{"formula": "a-SiO2 (4.1 OH/nm²)", "case": "band of the symmetric C-H stretch of CH3 bonded to N (one mode per cell) at the reacting site after the step O-H* + (O)2Hf(NEtMe)2* → (O)3Hf(NEtMe)* + HNEtMe (earlier: Hf(NEtMe)4 binds at O-H and loses NEtMe as HNEtMe, then the grafted group loses NEtMe as HNEtMe to another O-H), lateral cell size 1.5 nm²", "xc": "r2SCAN+rVV10", "remark": "not checked against measurements; one small patch, and a learned potential made the glass; the product may have lower forms", "integrated IR absorption intensity per cell, polarised along the surface normal [km/mol]": 50}